PBEsol+U run on MnSiN₂ (space group Pna2₁, no. 33), opposite spins on successive (001) layers finished: largest on-site spin moment = 4.472 μ_B